interstitial molecular N$_{2}$ in amorphous gallium zinc oxide (Ga:Zn = 5:1), site next to a void, relaxing at q = 0 to an N$_{2}$ molecule with no N–metal bonds, Fermi level at the CBM, referenced to gas-phase N$_{2}$
functional: HSE06 (relaxed in HSE06)
remark: a learned potential made the glass; not checked against measurements; without dispersion; one site in one model
E$_{form}$, charge state 0: 1.11 eV

adlayer of NiCp on Si-terminated NiSi2(111), 1.15 nm² of surface per periodic cell
functional: rev-vdW-DF2
work function at a coverage of 0.9 per nm²: 4.32 eV
Δq$_{Bader}$ per adsorbate (mean, negative for electron gain) at 0.9 nm⁻²: -0.64 e
work function at a coverage of 1.7 per nm²: 4.12 eV
Δq$_{Bader}$ per adsorbate (mean, negative for electron gain) at 1.7 nm⁻²: -0.68 e
work function at a coverage of 2.6 per nm²: 4.07 eV
Δq$_{Bader}$ per adsorbate (mean, negative for electron gain) at 2.6 nm⁻²: -0.70 e

interstitial O at the Σ3 (111)[1-10] symmetric tilt grain boundary in CsCl-type RhAl, one solute atom per 0.61 nm²
functional: RPBE
remark: not checked against measurements; the fracture surfaces are metastable
change in ideal work of separation per segregant atom, Rice-Wang thermodynamic model, segregant at its most favourable site on either fracture surface (negative if embrittling): -1.92 eV

NO⁻ formation from gaseous N$_{2}$O by electron-induced ion-pair dissociation with loss of N⁺, parent molecule: nitrous oxide
functional: r2SCAN-D4//ωB97X-D3(BJ)
remark: not checked against measurements
thermodynamic threshold energy at 0 K: 19.63 eV

BH$_{2}$OC(CH$_{3}$)(CHC(CH$_{3}$)(O))(ads) on Ir(211)
functional: optB88-vdW//rev-vdW-DF2
remark: the same calculation in rev-vdW-DF2 missed its lab check; a bond is so stretched that an adsorbate may be little more than its pieces; some starts fell apart, so it may be short-lived
adsorption energy E$_{ads}$ (negative = bound): -2.62 eV
formation energy referenced to gas-phase BH$_{3}$, H$_{2}$O, CH$_{4}$ and H$_{2}$: 0.86 eV

CH$_{3}$N(C)CH$_{2}$CH$_{2}$N(C)CH$_{3}$(a) → CH$_{3}$N(C)CH$_{2}$CH$_{2}$N(C)CH$_{2}$(a) + H(a) on CoAl(110)-Al/Co
functional: harmonic transition-state theory on r2SCAN+rVV10//rev-vdW-DF2
remark: the same calculation in rev-vdW-DF2 missed its lab check on barriers; the slab's lower magnetic state isn't used
log10 of the forward rate coefficient in s⁻¹ at 200 °C: 1.1
log10 of the forward rate coefficient in s⁻¹ at 300 °C: 3.1
log10 of the forward rate coefficient in s⁻¹ at 400 °C: 4.6
log10 of the reverse rate coefficient in s⁻¹ per surface site at 300 °C, for unit coverages of the reacting species: 4.4

aqueous oxidation of the Si-Si bond of SiH(OSiH3)2-SiH3 (a cluster model of silicon's native oxide) by H2O2, 1 M etchant, +3 explicit H2O, multi-step oxidation
functional: ωB97M-V/SMD//B3LYP-D4
remark: this method missed its lab check
Gibbs free energy of association of the separated reactants into the reactant complex at 25 °C: 34.0 kJ mol⁻¹
relative Gibbs energy of the intermediate adduct (25 °C, separated reactants taken as zero): 69.4 kJ mol⁻¹
G(TS2) − G(separated reactants) for Si–O bond making, Si–Si and O–O bond breaking and H transfer at 25 °C: 107.0 kJ mol⁻¹
G$_{rel}$ of the product complex (25 °C, reference: infinitely separated reactants): -518.9 kJ mol⁻¹

substrate-free HfO$_{2}$ film 3 cation layers thick, cut parallel to the (210) plane of the antipolar Pbca crystal, Miller indices referred to a 10.0 × 5.2 × 5.0 Å cell, clean surface
functional: r2SCAN+rVV10
remark: not checked against measurements; it may have no barrier to the lower form; only metastable
mean cation Bader charge Q$_{B}$ in cation layer 1 from the higher-vacuum-level side: 2.58 e
mean cation Bader charge Q$_{B}$ in cation layer 2 from the higher-vacuum-level side: 2.64 e
mean cation Bader charge Q$_{B}$ in cation layer 3 from the higher-vacuum-level side: 2.57 e

bare Ru(0001) surface, reaction Ru(dmpd)2 → C14H21Ru* + H* (by C-H scission; Ru(dmpd)2 = bis(2,4-dimethylpentadienyl)ruthenium) at a full inhibitor layer of acetylacetone (enol) (bound by Hacac → C5H7O2* + ½ H2; 2.5 per nm²), less one molecule per cell,, 10 Pa gas pressure, 1.57 nm² cell
functional: transition-state theory on rev-vdW-DF2//r2SCAN+rVV10
remark: not checked against measurements; assumes that the H is carried off; with estimated vibrations
log10 of the site-normalised net rate (s⁻¹) at 150 °C, parallel reactions not considered: 0.8
log10 of the site-normalised net rate (s⁻¹) at 250 °C, parallel reactions not considered: 0.1
log10 of the site-normalised net rate (s⁻¹) at 350 °C, parallel reactions not considered: -0.3

As-site-doped InAs (F-43m) with 2.8×10²⁰ Te atoms per cm³ (1.56% of that sublattice), periodic impurity array (q = 0), undoped r2SCAN+rVV10 latt. params., w/o SOC
functional: LAK on r2SCAN geometries
remark: not checked against measurements
shift of the valence band maximum on doping, referenced to the host atomic cores: -0.024 eV
spectral weight retained by the valence band edge: 99 %
VBM weight on Te: 0.9 %
E$_{C}$(doped) − E$_{C}$(undoped) with the host cores aligned: -0.014 eV
remaining spectral weight at the bottom of the conduction band: 100 %
Te character of the CBM: 0.5 %

monoclinic P21/c Hf$_{0.5}$Zr$_{0.5}$O$_{2}$, epitaxially strained to the (001) plane of the polar phase at +1% biaxial strain, in its own lowest-energy orientation, single Hf$_{16}$Zr$_{16}$O$_{64}$ SQS
functional: DFT-LDA
remark: not checked against measurements
min(a$_{pc}$, b$_{pc}$, c$_{pc}$): 5.047 Å
length of the middle pseudocubic axis: 5.179 Å
long-axis lattice parameter of the pseudocubic cell: 5.250 Å

an extra H atom in amorphous WN, in one cell, at the most stable site, with nearby atoms N 1.03, N 2.38, N 2.49 Å away
functional: r2SCAN meta-GGA
remark: a learned potential made the glass
H Bader charge: 0.44 e
approximate partial molar volume of hydrogen (per atom): -1.1 Å^3
largest displacement of any host atom (here N): 0.56 Å

reaction Mo((CH3)3CN)(N(CH3)2)2* → Mo((CH3)3CN)(N(CH3)2)* + N(CH3)2* on Mo(110)
functional: harmonic transition-state theory on RPBE//rev-vdW-DF2
log10 of the forward rate coefficient in s⁻¹ at 200 °C: 3.5
log10 of the forward rate coefficient in s⁻¹ at 300 °C: 5.2
log10 of the forward rate coefficient in s⁻¹ at 400 °C: 6.3
log10 of the reverse rate coefficient in s⁻¹ per surface site at 300 °C, for unit coverages of the reacting species: 2.8

Pca21-phase ZrO$_{2}$ doped with 6.25% Y and 6.25% Gd (cation-site basis) and containing 3.12% compensating O vacancies (O-site basis), stress-free, Zr$_{28}$Y$_{2}$Gd$_{2}$O$_{62}$ SQS supercell, one configuration
functional: r2SCAN meta-GGA
remark: not checked against measurements; a more distorted form of the stress-free polar phase is lower
ε$_{∞}$ (mean): 4.84

surface-fluorinated wurtzite ZnO(10$\bar{1}$0), θ(F) = 11.9 nm⁻², reaction Zn* + TMEDA(g) → Zn(TMEDA)* (TMEDA = tetramethylethylenediamine) at a top Zn atom (originally bonded to 4 F and 1 O), simulation cell with a 1.34 nm² cross-section parallel to the surface
functional: rev-vdW-DF2//r2SCAN+rVV10
remark: not checked against measurements; a state may be metastable; the surface is metastable, as it has a lower form
ligand-uptake reaction energy: -1.69 eV

4H-SiC (P63mc) with a substitutional B concentration of 1.3×10²¹/cm³ (2.78% of Si lattice sites), ordered neutral h-site dopants, 4 C neighbors, undoped-host lattice (r2SCAN), site sym. 3m, w/o SOC
functional: r2SCAN meta-GGA
remark: not checked against measurements; another form is close in energy, and other methods may prefer it
no. of itinerant holes per dopant atom: 1